Calculated properties

## ScSAt (Pmmn)
r2SCAN+rVV10 results
electron mass within layers: 1.3 m_e
electron density of states mass: 3.8 m_e
effective density of conduction states at 300 K: 1.8e+20 per cm³
distance to the next conduction band: 0.00 eV
hole mass: 0.39 m_e
hole mass within layers: 0.30 m_e